compound, symmetry, case, method, remark, result
CaGe2PtSi, I4mm, -, DFT (r2SCAN), -, average DOS within approximately ±0.4 eV of the Fermi level 0.304 states/eV per atom
Ni12Si7Zr2, P-3, "germanium-for-silicon substitution (6-fold site), 1-in-14 replacement", r2SCAN+SOC, -, average DOS within approximately ±0.4 eV of the Fermi level 0.507 states/eV per atom
NiRu3, P-6m2, "gold-for-nickel substitution, 1-in-9 replacement", optB86b-vdW, -, average DOS within approximately ±0.4 eV of the Fermi level 1.026 states/eV per atom
CaAu5GaGe, Imm2, -, r2SCAN+SOC, -, average DOS within approximately ±0.4 eV of the Fermi level 0.345 states/eV per atom
AsGa3Pt4Sr2, C222, "neutral interstitial platinum, 30-atom simulation cell", MS1, -, average DOS within approximately ±0.4 eV of the Fermi level 0.388 states/eV per atom
D022 vanadium trialuminide, -, "rhodium-for-aluminum substitution (site 2 of 2), 1-in-27 replacement", hybrid DFT (HSE06), -, average DOS within approximately ±0.4 eV of the Fermi level 0.356 states/eV per atom
MgPd4Si3Sr2, P-4m2, -, optB88-vdW, -, average DOS within approximately ±0.4 eV of the Fermi level 0.520 states/eV per atom
Mo2V7W2, C2/m, -, hybrid DFT (HSE06), -, average DOS within approximately ±0.4 eV of the Fermi level 0.895 states/eV per atom
CoRu5, R32, "neutral oxygen interstitial, 24-atom simulation cell", hybrid DFT (HSE06), -, average DOS within approximately ±0.4 eV of the Fermi level 0.666 states/eV per atom
L12 zirconium trialuminide, Pm-3m, -, DFT (PBEsol), -, average DOS within approximately ±0.4 eV of the Fermi level 0.451 states/eV per atom
Ba5BiGe2, Fmmm, "arsenic-for-germanium substitution, 1-in-8 replacement", DFT (PBEsol), doubtful: it relaxed to a cell whose proportions differ from the given one's by over 8%, average DOS within approximately ±0.4 eV of the Fermi level 0.514 states/eV per atom
Rh4RuV, P2/m, -, DFT (PBEsol), -, average DOS within approximately ±0.4 eV of the Fermi level 1.014 states/eV per atom; arithmetic mean of the Voigt and Reuss shear moduli 163.7 GPa; aggregate Young's modulus Y (VRH) 413.5 GPa; Voigt-Reuss-Hill Poisson ratio ν_VRH 0.263; polycrystalline longitudinal sound velocity 6.594 km/s; polycrystalline shear wave velocity 3.740 km/s